Simulation summary

Formula; Symmetry; Case; Theory; Remark; Tr(Δρ0)/(3c) (c → 0) [μΩ cm per at.%]; Residual resistivity increase per at.% of defects along [100], dilute limit [μΩ cm per at.%]; Specific residual resistivity along the c axis (dilute limit) [μΩ cm per at.%]
vanadium trialuminide; No. 139; O–vacancy defect pair (O_i–v_V), D022 structure; r2SCAN + defect scattering theory; "not checked against measurements; only the initial slope, as a whole at.% may add far less"; 134; 151; 99.5